DFT results

Formula & Space group & Theory & Remark & Result \\
\hline
Cs$_2$Cd$_2$F$_7$ & No. 12 & r²SCAN & - & magnetization M 0.09 μB per atom \\
Zr$_4$ZnAlN$_2$ & No. 187 & r²SCAN & - & bulk modulus B$_0$ 145 GPa \\
GaI & No. 139 & r2SCAN+rVV10 & - & modulus of the iodine nuclear quadrupole coupling e²Qq/h 47.8 MHz; frequency of the uppermost I NQR line 14.3 MHz \\
Cs$_3$La$_2$BiSe$_6$ & No. 12 & r2SCAN+rVV10 & - & electron effective mass at 2° from the normal to the ab plane 0.59 mₑ; electron effective mass along b 0.73 mₑ; electron effective mass along a direction 2° from [100] 0.74 mₑ \\
Sc$_3$MgO & No. 8 & r²SCAN & - & average atomic basin volume of scandium from Bader analysis 22.4 Å^3; average atomic basin volume of magnesium from Bader analysis 18.5 Å^3; average atomic basin volume of oxygen from Bader analysis 13.4 Å^3 \\
Y$_2$Ru$_5$B$_4$ & No. 69 & r²SCAN & - & average Bader charge of Y 1.76 e; average Bader charge of Ru -0.46 e; average Bader charge of B -0.31 e \\
PbMg$_6$O$_8$ & No. 225 & r²SCAN & - & electron effective mass m* 0.39 mₑ \\
Tl2ThSnS4 & P2/m & r2SCAN+rVV10 & - & electric field gradient V$_{zz}$ at Th 18.6 ×10²¹ V/m²; Th-site field-gradient asymmetry parameter 0.61; modulus of the thorium nuclear quadrupole coupling e²Qq/h 1397 MHz; frequency of the uppermost Th NQR line 395 MHz; electric field gradient V$_{zz}$ at Sn 2.70 ×10²¹ V/m²; Sn-site field-gradient asymmetry parameter 0.42 \\
LiNbO$_3$ & No. 38 & r²SCAN & - & m$_h$* (∥ a) 1.1 mₑ; m$_h$* (∥ b) 1.9 mₑ; hole mass parallel to the c-axis 3.2 mₑ \\
Zr2FePt3Si4 & P-4m2 & HSE & - & theoretical VBM–CBM gap 0.00 eV \\
C$_9$H$_{12}$CuN$_2$O$_7$ & No. 2 & r2SCAN+rVV10 & - & electric field gradient V$_{zz}$ at Cu -13.4 ×10²¹ V/m²; Cu-site field-gradient asymmetry parameter 0.33; modulus of the copper nuclear quadrupole coupling e²Qq/h 71.2 MHz; frequency of the uppermost Cu NQR line 36.2 MHz \\
Ba$_3$LaV$_3$O$_{12}$ & No. 8 & r2SCAN shifted to the HSE06 gap & - & refractive index in the long-wavelength limit 1.98; high-frequency dielectric constant 3.93; n(589 nm) 2.03; Δn(λ → ∞) 0.035; birefringence at a wavelength of 589 nm 0.038; Abbe coefficient 31 \\
BaHo$_2$NiO$_5$ & No. 71 & r2SCAN+U & 4f levels left out; 4f moments left out & band gap pressure coefficient -28.4 meV/GPa; theoretical dE_g/d ln V 4.24 eV; theoretical volume deformation potential of the minimum direct band gap 3.26 eV; d(log moment)/d(log volume) 0.04; bulk modulus under hydrostatic loading 150 GPa \\
Zn$_2$V$_3$O$_8$ & No. 2 & r2SCAN+U shifted to the HSE06 gap & - & refractive index in the long-wavelength limit 2.25; high-frequency dielectric constant 5.04; n(589 nm) 2.35; Δn(λ → ∞) 0.266; birefringence at a wavelength of 589 nm 0.312; direct absorption edge (α = 1 μm⁻¹) 2.67 eV \\
ScZrRhCu & F-43m & r²SCAN & - & volume-normalised absorption cross-section of a small spherical particle in water over 400–700 nm 20 μm²/μm³; volume-normalised absorption cross-section of a small spherical particle in water over 700–1350 nm 7.4 μm²/μm³ \\
Ta4WMo3 & Pmmm & r²SCAN & - & L* (CIELAB colour) 76; CIELAB a* (+ red, − green) 3; CIE b* 1; chroma C* 3 \\
PtCu3Zn4 & Pmma & r²SCAN & - & interband imaginary permittivity ε″ at 3 eV 6.0; interband imaginary permittivity ε″ at 5 eV 6.9 \\
ZrTi$_3$Zn & No. 2 & r²SCAN & - & average atomic basin volume of zirconium from Bader analysis 19.6 Å^3; average atomic basin volume of titanium from Bader analysis 16.4 Å^3; average atomic basin volume of zinc from Bader analysis 20.2 Å^3 \\
La$_2$RhN$_3$ & No. 71 & r²SCAN & - & electric field gradient V$_{zz}$ at La 3.16 ×10²¹ V/m²; La-site field-gradient asymmetry parameter 0.37; modulus of the lanthanum nuclear quadrupole coupling e²Qq/h 15.7 MHz; frequency of the uppermost La NQR line 3.33 MHz; electric field gradient V$_{zz}$ at Rh -1.16 ×10²¹ V/m²; Rh-site field-gradient asymmetry parameter 0.60 \\
Ba$_2$GdSbO$_6$ & No. 148 & r²SCAN & - & m$_e$* (DOS) 0.25 mₑ; effective density of states at the conduction band edge at 300 K 3.1e+18 cm⁻³; energy distance to the next-lowest conduction band with the same spin orientation 0.64 eV; energy separation to the opposite-spin conduction band minimum 0.19 eV; hole effective mass 2.2 mₑ; m$_h$* (DOS) 6.0 mₑ \\
C$_{14}$H$_9$ClF$_2$O$_2$S & No. 2 & r2SCAN+rVV10 & - & modulus of the chlorine nuclear quadrupole coupling e²Qq/h 69.1 MHz; frequency of the uppermost Cl NQR line 34.6 MHz \\
Ba$_6$AgZn$_5$ & No. 65 & r²SCAN & metallic, and in good metals electrons carry most of the heat & ratio of bulk modulus to shear modulus 1.59; longitudinal wave speed c$_L$ 2.89 km/s; v$_t$ 1.69 km/s; average elastic wave velocity v$_m$ 1.87 km/s; Debye temperature T$_D$ 172 K; amorphous limit of the lattice thermal conductivity 0.33 W/(m K) \\
Ti$_2$Co$_4$GaGe & No. 166 & r²SCAN & - & d(log moment)/d(log volume) 1.71; bulk modulus under hydrostatic loading 194 GPa \\
CsEuCl$_3$ & No. 221 & r2SCAN + SOC & - & total spin magnetisation (μ₀M_spin) 0.47 T \\